First-principles data

Crystal  Case  Functional  Result
second intermediate in the aqueous cleavage of the In-O bond of In(OH)2(H2O)-OSi(OH)3 (a cluster model of a silicate of In) by H3PO4  3 further explicit waters, etchant at 1 mol/L, a path on which the metal first binds the new group; at this point: with the bond whole and a new group other than water on the metal  B3LYP-D4/C-PCM  In-O bond distance (bond to the leaving group) 2.268 angstrom
the second transition state in the aqueous cleavage of the In-O bond of In(OH)2(H2O)-OZn(OH)(H2O)2 (a cluster model of an oxide of In, Ga, Zn or Sn, such as IGZO or ITO) by F⁻  3 further explicit waters, etchant at 1 mol/L, a path on which the metal first binds the new group; at this point: 2 H transfers  B3LYP-D4/C-PCM  In-O bond distance (bond to the leaving group) 2.373 angstrom; absolute value of the imaginary frequency 855 cm-1